ZrTiCu2Si4 (space group P4mm) was studied in HSE06 hybrid DFT, where its electronic DOS in a window of about ±0.2 eV centered on the Fermi energy equals 0.355 states/eV per atom.

Within DFT (PBEsol), Ca3Li2Al (space group P4/mmm) is found to have an electronic DOS in a window of about ±0.2 eV centered on the Fermi energy of 0.773 states/eV per atom, an intraband plasma frequency ωp (isotropic average) of 4.263 eV, a Drude plasma frequency for light polarized in the basal plane of 4.433 eV, a c-axis unscreened plasma energy of 3.900 eV, a mean ρ0 × λ over crystal directions of 14.95 10⁻¹⁶ Ω m² and a bulk resistivity × MFP, basal plane of 13.72 10⁻¹⁶ Ω m².